DFT results

Measurements on GeS2 (amorphous) find an optical gap of 3.07 eV.
Q: What does GW (G₀W₀@HSE06) give for GeS2 in Fd-3m, no. 227?
A: The calculated bandgap is 1.50 eV.

Task: estimate the r²SCAN result for CoRuSc4 in P4/mmm, no. 123 (under biaxial strain of +1.5% in the (001) plane).
Answer: calculated bandgap 0.00 eV